Computed values

With r²SCAN+U, we obtain for CaVSi₄O₁₁ (Pna2₁) a quadrupole coupling size (V) of 9.32 MHz and a highest NQR line (V) of 1.99 MHz. With DFT-r2SCAN, we obtain for TaNbFe (I4mm) a quadrupole coupling size (Nb) of 6.13 MHz, a highest NQR line (Nb) of 1.02 MHz, a field gradient Vzz (Fe) of -3.49 ×10²¹ V/m² and a field gradient's asymmetry (Fe) of 0.00. With r²SCAN+rVV10, we obtain for CsLiCeBr₆ (P3̄1c) a quadrupole coupling size (Br) of 57.8 MHz and a highest NQR line (Br) of 30.7 MHz. With r²SCAN+rVV10, we obtain for tribarium diantimonide (Ba₃Sb₂) (R3̄c) a quadrupole coupling size (Sb) of 25.3 MHz and a highest NQR line (Sb) of 7.58 MHz. Calculations on Th₂OsI₂ (R3̄m) with r²SCAN+rVV10 yield a quadrupole coupling size (I) of 94.6 MHz and a highest NQR line (I) of 28.4 MHz. Calculations on RbCaFe₄As₄ (P4/mmm) with DFT-r2SCAN yield a quadrupole coupling size (Ca) of 0.432 MHz, a highest NQR line (Ca) of 0.090 MHz, a field gradient Vzz (Fe) of -4.12 ×10²¹ V/m² and a field gradient's asymmetry (Fe) of 0.54. Calculations on Hf₃TcRu₂ (P4/mmm) with DFT-r2SCAN yield a quadrupole coupling size (Ru) of 21.9 MHz and a highest NQR line (Ru) of 6.56 MHz. With DFT-r2SCAN, we obtain for Na₃Sr₂TaO₆ (C2/m) a quadrupole coupling size (Ta) of 272 MHz and a highest NQR line (Ta) of 57.9 MHz.